Q: What does DFT-HSE06 give for a Cr substitutional on Zr in polar orthorhombic ZrO2 (chemical potentials referenced to the elemental phases) (remark: a hybrid suits this metal reservoir poorly; not checked against measurements)?
A: The defect formation energy E^f for a mid-gap Fermi level is 5.05 eV, the energetically most favorable charge state, Fermi level halfway between VBM and CBM is -1 e, the defect formation energy of the +2 charge state for EF at the valence band edge is 4.57 eV, the defect formation energy of the +1 charge state for EF at the valence band edge is 5.00 eV, the defect formation energy of the 0 charge state for EF at the valence band edge is 6.14 eV and the defect formation energy of the -1 charge state for EF at the valence band edge is 7.81 eV.

Task: estimate the r²SCAN with HSE06 band edges result for an Y substitutional on C in 4H-SiC (P63mc) (at the 2a Wyckoff position, CN = 4 (Si), d_avg = 1.89 Å, Δμi = 0 for all exchanged species, referenced to the pure elements) (remark: not converged with the cell's size; not checked against measurements).
Answer: defect formation energy E^f for a mid-gap Fermi level 9.29 eV and energetically most favorable charge state, Fermi level halfway between VBM and CBM 2 e

Q: What does r²SCAN with HSE06 band edges give for a Ru substitutional on B in c-BAs (chemical potentials referenced to the elemental phases) (remark: not checked against measurements)?
A: The defect formation energy E^f for a mid-gap Fermi level is 2.76 eV and the energetically most favorable charge state, Fermi level halfway between VBM and CBM is 1 e.

Task: estimate the DFT-HSE06 result for a Ga substitutional on Cd in greenockite (CdS) (chemical potentials referenced to the elemental phases) (remark: not checked against measurements).
Answer: defect formation energy E^f for a mid-gap Fermi level -0.55 eV, energetically most favorable charge state, Fermi level halfway between VBM and CBM 1 e and defect formation energy of the +1 charge state for EF at the valence band edge -1.66 eV

Task: estimate the rev-vdW-DF2 with HSE06 band edges result for an O substitutional on N in ordered Ga0.125Al0.875N (Cm) (ordered alloy, Wyckoff position 4b coordinated by 3 Al and 1 Ga atoms at 1.90 Å on average, using elemental reservoirs) (remark: a lower state may be missing; not checked against measurements).
Answer: defect formation energy E^f for a mid-gap Fermi level -2.26 eV and energetically most favorable charge state, Fermi level halfway between VBM and CBM 1 e

Task: estimate the r²SCAN with HSE06 band edges result for a La substitutional on Zr in ordered Hf0.5Zr0.5O2 (P-1) (ordered compound, μi set to the pure elements) (remark: not checked against measurements).
Answer: defect formation energy E^f for a mid-gap Fermi level 2.27 eV and energetically most favorable charge state, Fermi level halfway between VBM and CBM -1 e

Q: What does r²SCAN with HSE06 band edges give for the As interstitial in zinc-blende Ge0.5Si0.5 (chemical potentials referenced to the elemental phases) (remark: a lower state may be missing; not checked against measurements)?
A: The defect formation energy E^f for a mid-gap Fermi level is 4.00 eV and the energetically most favorable charge state, Fermi level halfway between VBM and CBM is 0.00 e.

Q: What does r²SCAN with HSE06 band edges give for Fe on Al's site in wurtzite AlN (P63mc) (with the pure elements as reservoirs) (remark: not checked against measurements)?
A: The defect formation energy E^f for a mid-gap Fermi level is 3.58 eV and the energetically most favorable charge state, Fermi level halfway between VBM and CBM is 0.00 e.